Calculated properties

| Formula | Space group | Functional | K_0 [GPa] |
|---|---|---|---|
| AlB4Ni4 | Immm | DFT-r2SCAN | 233 |
| Heusler Co2MnSi | Fm-3m | DFT-r2SCAN | 238 |
| BaZnO2 | P3121 | DFT-r2SCAN | 93 |
| LiLuS2 | I41/amd | DFT-r2SCAN | 61 |
| Ga2S6SiSn | P1 | r2SCAN+rVV10 | 28 |
| double perovskite barium indium niobate | - | DFT-r2SCAN | 157 |
| Na2O5Sn2 | Cmcm | DFT-r2SCAN | 101 |
| Ag2O3 | Fdd2 | DFT-r2SCAN | 95 |